DFT results

According to DFT-PBEsol, Na$_2$FeRuSe$_6$ (R$\bar{3}$) has a volume of 19.8 Å³ per atom.